## CaLaNiRh (space group Amm2)
r²SCAN results
cell volume per atom: 22.7 Å3/atom

## AuSnTe (space group Pca21)
r²SCAN+rVV10 results
calculated band gap with SOC: 0.00 eV